Computed values

When the Fe-Pd-Ni compound Fe3Pd4Ni2 (C2/m) is calculated with DFT (PBEsol), the mean atomic volume is 12.8 Å³/atom.
We ran DFT (PBEsol) on the silver lead bromide Ag2PbBr4 (C2/m) and found that its mean atomic volume is 31.0 Å³/atom.
We ran hybrid DFT (HSE06) on RbNaTlBi (R3m) and found that its mean atomic volume is 39.9 Å³/atom.
We ran DFT (r2SCAN) on Ti3RhCo8 (P2/m) (remark: doubtful) and found that its mean atomic volume is 11.9 Å³/atom.
When LiAg3Cu2P2S8 (C2) is calculated with PET-OMat-S+D3(BJ) (machine-learned potential), the mean atomic volume is 18.8 Å³/atom.
We ran HSE06+D3 on ordered In0.75Ga0.25Te0.25Se0.75 (Pm) and found that its mean atomic volume is 30.4 Å³/atom.
We ran PET-OMAD-S (machine-learned potential) on the Zr-Ti-Pd compound ZrTiPd (P4/nmm) (remark: doubtful: it relaxed to a cell whose proportions differ from the given one's by over 8%) and found that its mean atomic volume is 17.4 Å³/atom.
We ran DFT (r2SCAN) on ordered MoRh6Sn0.5Ge0.5 (I4/mmm) and found that its mean atomic volume is 14.3 Å³/atom.
We ran PET-OMAD-S (machine-learned potential) on Ti3RuPd4 (P4/mmm) and found that its mean atomic volume is 14.7 Å³/atom.
We ran PET-OMat-S (machine-learned potential) on the titanium indium nickel oxide TiInNi2O6 (R3) and found that its mean atomic volume is 10.8 Å³/atom.
When scandium monoxide (R-3m) is calculated with MACE-MPA-0 (machine-learned potential), the mean atomic volume is 14.7 Å³/atom.
When Al4NPAs2 (I-42m) is calculated with mBEEF, the mean atomic volume is 18.2 Å³/atom.
We ran hybrid DFT (HSE06) on NaLiSeO4 (I-4) and found that its mean atomic volume is 15.0 Å³/atom.
When ordered Al0.8Ga0.2P0.6As0.4 (Cm) is calculated with hybrid DFT (HSE06), the mean atomic volume is 21.4 Å³/atom.
When the zirconium scandium silicide Zr5Sc3Si (Fmm2) is calculated with MACE-MPA-0 (machine-learned potential), the mean atomic volume is 21.5 Å³/atom.
We ran DFT (PBEsol) on the calcium zinc germanide Ca2Zn3Ge (Pmc2_1) and found that its mean atomic volume is 19.9 Å³/atom.
We ran DFT (PBEsol) on Zr2CoGe2 (C2/m) and found that its mean atomic volume is 16.4 Å³/atom.
When the potassium actinium bismuth telluride K2AcBiTe4 (P2/m) is calculated with DFT (PBEsol), the mean atomic volume is 38.2 Å³/atom.
When ordered Mg0.2Cd0.4Hg0.4S (Imm2) is calculated with MACE-MPA-0 (machine-learned potential), the mean atomic volume is 26.0 Å³/atom.
When MnAl2Ge (Cmcm) is calculated with PET-OMat-S (machine-learned potential), the mean atomic volume is 14.8 Å³/atom.
When the Mg-Rh-Ni-In compound MgRhNiIn (F-43m) is calculated with PET-OMat-S (machine-learned potential), the mean atomic volume is 15.5 Å³/atom.
We ran DFT (r2SCAN) on Sr2PdCuAs2 (P-6m2) and found that its mean atomic volume is 23.1 Å³/atom.
When the Ca-Ga-Sn compound CaGa2Sn (Pnma) is calculated with r2SCAN+D3(BJ), the mean atomic volume is 23.1 Å³/atom.
When the sodium lithium zinc telluride NaLiZnTe2 (P3m1) is calculated with hybrid DFT (HSE06), the mean atomic volume is 26.5 Å³/atom.
We ran DFT (PBEsol) on the copper gallium germanide Cu8GaGe2 (Immm) and found that its mean atomic volume is 12.7 Å³/atom.
We ran PET-MAD-S 1.6 (machine-learned potential) on the vanadium carbide V3C (Cmcm) and found that its mean atomic volume is 10.7 Å³/atom.
We ran r2SCAN+SOC on the Hf-Zr-Ti-Sn compound Hf2ZrTi3Sn3 (Amm2) and found that its mean atomic volume is 20.5 Å³/atom.
When the yttrium aluminum nitride Y6Al2N (Fm-3m) is calculated with DFT (PBEsol), the mean atomic volume is 23.7 Å³/atom.
We ran HSE12s on the Sr-Ir-Cd-In compound Sr4Ir2CdIn3 (Cm) and found that its mean atomic volume is 29.1 Å³/atom.
We ran DFT (r2SCAN) on the Rh-Ni compound Rh5Ni (P4/mmm) and found that its mean atomic volume is 13.2 Å³/atom.
When the hafnium molybdenum germanide HfMoGe (Pnma) is calculated with r2SCAN+D3(BJ), the mean atomic volume is 16.9 Å³/atom.
We ran PET-OMat-S (machine-learned potential) on the Pd-Cu-Bi compound Pd5CuBi (P4/mmm) and found that its mean atomic volume is 17.3 Å³/atom.